DFT results

Compound; Symmetry; Theory; Formation energy [eV/atom]
BaBiF6; C222; r²SCAN+rVV10; -3.05
K5As2O4(N3)3; P1; DFT-LDA; -0.89